Calculated properties

r2SCAN+rVV10//rev-vdW-DF2 predicts that the reaction CH3CH(CH3)OH* → CH3CH(CH3)O* + H* on Ir(111) precovered with 3.1 acac per nm² (1.61 nm² cell, acac: acetylacetonate) (remark: the same calculation in rev-vdW-DF2 missed its lab check on clean surfaces' barriers; the layer has a lower arrangement that the search missed; the search may have missed a lower arrangement of the layer; it binds differently on the clean surface; the clean surface's cell may differ in width) has an energy of the transition state less that on the clean surface, both relative to the gas of 0.56 eV.
optB88-vdW//rev-vdW-DF2 gives the reaction Ru(dmpd)2* + O* → Ru(CH3C(CH)CHC(CH2)CH3)(dmpd)* + OH* on Ru(0001) precovered with 7.5 O per nm² (1.59 nm² cell, dmpd: 2,4-dimethylpentadienyl) (remark: the same calculation in rev-vdW-DF2 missed its lab check on clean surfaces' barriers; the clean surface's cell may differ in width) an energy of the transition state less that on the clean surface, both relative to the gas of 0.63 eV.